r²SCAN gives interstitial H in amorphous InGaZnO4 of low density (4.75 g/cm³) (charge +1, as a hydroxyl whose O is bonded to In at 2.13 Å, In at 2.14 Å, with the next O 2.89 Å from H) (remark: a learned potential made the glass; this method's wavenumbers just missed their lab check) a harmonic O-H stretch wavenumber of 3779 cm-1, a O-H bond length of 0.965 Å and a Bader charge of H of 0.59 e.